compound  space group  case  method  remark  quadrupole coupling eQVzz/h of ⁷³Ge [MHz]
α-quartz GeO2  P3121  point defect Hf_Ge, charge +1, spin 1/2, about C1 symmetry, nucleus: Ge with 4 O at 1.72 to 1.74 Å, 4.33 Å from the atom with the most spin  PBEsol on HSE06 geometries  the sign means little, as η is near 1  -8.48